DFT results

* Sn2GeSeTe2 (P3m1), (11-20) surface, 4.3 Å film: PBEsol valence band maximum below the vacuum level 4.80 eV
* K2NiF4-type Ba2RuO4 (I4/mmm), (001) surface, 6.7 Å film: PBEsol calculated VBM–CBM gap 0.00 eV
* β-silicon nitride, neutral missing N atom (site 1 of 2), supercell size: 28 atoms, chemical potential limit: Si-rich: PBEsol (remark: doubtful: it includes the strain energy of another functional's geometry) E<sub>f</sub> 3.64 eV
* molybdenum mononitride (MoN) (P6<sub>3</sub>/mmc, No. 194), (10-10) surface plane, 7.4 Å thick: PBEsol ⟨d<sub>NN</sub>⟩ 2.104 Å, vertical distance between the film's topmost and bottommost nuclei 6.257 Å, minimum distance between any two atoms 2.084 Å
* LaB<sub>5</sub>C (P4mm, No. 99): PBE lattice parameter a 4.165 Å, unit-cell edge length c 3.953 Å
* Co (Fm-3m), (111) surface, 16.0 Å film: LDA density of electronic states g(E) within roughly 0.2 eV on either side of the Fermi level 1.107 states/eV per atom, degree of spin polarisation around E<sub>F</sub> -66.36 %, maximum local spin moment 1.649 μ_B
* Ca<sub>4</sub>InBi (P4mm, No. 99): PBE lattice parameter a 4.897 Å, unit-cell edge length c 8.554 Å
* ordered Hf<sub>0.5</sub>Ti<sub>0.5</sub>O<sub>2</sub> (Pmc2<sub>1</sub>, No. 26), (110) surface plane, 7.1 Å thick: PBEsol CBM depth below vacuum 4.08 eV
* HfTeS<sub>2</sub>, two-dimensional structure: LDA work function Φ 4.78 eV
* ordered W<sub>0.5</sub>Mo<sub>0.5</sub>Se<sub>2</sub> (C2/m, No. 12), two-dimensional structure, 2 monolayers: LDA CBM depth below vacuum 4.22 eV
* ordered Hf<sub>0.5</sub>Zr<sub>0.5</sub>O<sub>2</sub> (P2<sub>1</sub>, No. 4), (001) surface plane, 5.3 Å thick: PBEsol calculated minimum vertical band gap 2.783 eV
* Mo<sub>3</sub>S<sub>4</sub>Se<sub>2</sub>, I atom occupying a S lattice site (site 3 of 4) in a sheet, sublattice concentration 1/12: r²SCAN+D3(BJ) (remark: doubtful) valence band maximum below the vacuum level 4.28 eV
* copper monotelluride (CuTe) (Fm-3m, No. 225), (110) surface plane, 9.5 Å thick: LDA density of electronic states g(E) within roughly 0.2 eV on either side of the Fermi level 0.470 states/eV per atom
* Au6SbAsS6 (R3): RPBE harmonic mean of the directional hole effective masses 0.704 m0
* molybdenum (Mo) (Im-3m, No. 229): PBEsol density of electronic states g(E) within roughly 0.2 eV on either side of the Fermi level 0.612 states/eV per atom, ⟨v<sub>F</sub>⟩ 8.070 10⁵ m/s
* ordered Hf<sub>0.2</sub>Ti<sub>0.8</sub>N (Immm, No. 71): PET-MAD-S 1.6 (machine-learned potential) B<sub>0</sub> 242 GPa